Simulation summary

At the r²SCAN level, a 2D form of Hf3S3Se2Te shows an ionization energy of 5.33 eV.

According to PET-OMat-S (machine-learned potential), Cu2CoRuTi4 (110) [P4mm, no. 99] (film 6.5 angstroms in thickness) has a surface energy σ of 1.81 J/m².

According to B1WC, a neutral selenium monovacancy (VSe) (site 4 of 4) in ordered Ga0.75Al0.25Se [P63mc, no. 186] (supercell size: 48 atoms) has a computed widest DOS gap near the Fermi level E_F of 1.177 eV and a computed electronic gap between occupied and empty levels of 1.177 eV.

According to MACE-MPA-0 (machine-learned potential), ZnRhSr2 (11-20) [R3m, no. 160] (film 8.6 angstroms in thickness) has a surface energy σ of 0.56 J/m².

At the HSE06 level, Sc5PSe4 (100) [I4/m, no. 87] (film 8.5 angstroms in thickness) shows a WF of 2.76 eV.

At the HSEsol level, the (110) surface of Ag2Cu3Al8 [Cmmm] (6.8 Å film) shows a computed band gap of 0.00 eV.

At the PBEsol level, a neutral platinum monovacancy (VPt) (14-fold site) in Pt6Mg2B [P4/mmm, no. 123] (supercell size: 36 atoms) shows a DOS near E_F (about ±0.4 eV) of 0.514 states/eV per atom.

At the HSE06 level, the (001) surface of SrCoGe2O6 [C2/c] (5.3 Å film) shows a magnetization M of 0.30 μ_B/atom.

At the r²SCAN level, Ca2SrBaSb2O (100) [I4mm, no. 107] (film 12.0 angstroms in thickness) shows a WF of 2.99 eV.

At the PBEsol level, Ni2CeGe2 (100) [I4/mmm, no. 139] (film 6.1 angstroms in thickness) shows a computed band gap of 0.00 eV. Experimentally, bulk Ni2CeGe2 (I4/mmm) has a band gap of 0 eV (a metal, no gap).

According to LDA, carbon incorporated on the nitrogen sublattice (CN) in FeBa3N3 [P63/m, no. 176] (1 in every 12 substituted) has a DOS near E_F (about ±0.4 eV) of 0.444 states/eV per atom, a degree of spin polarisation around E_F of 3.84 %, a cell spin magnetic moment of 1.006 μ_B and a largest atomic spin magnetic moment of 1.353 μ_B.

At the vdW-DF level, Cu4Pt3 [R3m, no. 160] (remark: doubtful: it includes the strain energy of another functional's geometry) shows a formation energy per atom of -0.04 eV/atom.

At the HSE06 level, the (101) surface of FeIn2Se4 [I-42m] (10.3 Å film) (remark: doubtful: this k-mesh is coarse for a metal) shows an EA of 4.64 eV.

According to PBEsol, Y2Ir4Ge3Si [P-4m2] has a DOS near E_F (about ±0.4 eV) of 0.481 states/eV per atom.

According to SevenNet-0 (machine-learned potential), a neutral scandium antisite on the gallium site (ScGa) (site 2 of 2) in Ga3PdSc4 [P4/mmm, no. 123] (vs. pure elements, 32 atoms/cell) (remark: doubtful: it relaxed to a cell whose proportions differ from the given one's by over 8%) has a formation energy E_f of 1.05 eV.

At the r²SCAN level, ordered Sn0.25Si0.25Ge0.5 (010) [Pmc21, no. 26] (d_slab = 14.2 Å, hydrogen termination) shows a slab thickness between the outermost non-H nuclei of 11.74 angstrom and a minimum interatomic distance excluding H atoms of 2.393 angstrom.

At the PBEsol+D3 level, a film, in (010) orientation, of ordered Mg0.2Cd0.8Se (~9 Å thick ({110} of the parent cubic lattice), outermost Se replaced by Te) shows an ionization energy of 5.32 eV.

At the MACE-MPA-0 (machine-learned potential) level, the (100) surface of Rb2K2OBr2 [I4/mmm] (10.3 Å film) shows a surface energy σ of 0.20 J/m².

According to HSE06, CuHfSi2 (100) [P4/nmm, no. 129] (film 7.3 angstroms in thickness) has a computed band gap of 0.00 eV.

At the r²SCAN level, oxygen incorporated on the sulfur sublattice (OS) in RaS2 [C2/c, no. 15] (1 in every 16 substituted) shows a ΔE_sub of -0.37 eV.

At the PBEsol+DMFT level, In2Rh (111) [Fm-3m, no. 225] (film 3.6 angstroms in thickness) shows a computed band gap of 0.00 eV.

According to PBEsol, a neutral selenium monovacancy (VSe) (site 1 of 2) in manganese selenide [R-3m, no. 166] (supercell size: 24 atoms) (remark: not the ground state) has an average outward displacement of the defect's nearest neighbors of -0.678 angstrom and a largest displacement of a host atom of 0.678 angstrom.

At the SevenNet-0+D3(BJ) (machine-learned potential) level, platinum incorporated on the arsenic sublattice (PtAs) in niobium arsenide [I41md, no. 109] (1 in every 18 substituted) shows a ΔE_sub of 1.41 eV.

According to HSE06, a neutral selenium monovacancy (VSe) (site 2 of 4) in PtSn2S2Se4 [P3m1, no. 156] (supercell size: 36 atoms) has a computed widest DOS gap near the Fermi level E_F of 0.548 eV and a computed electronic gap between occupied and empty levels of 0.548 eV.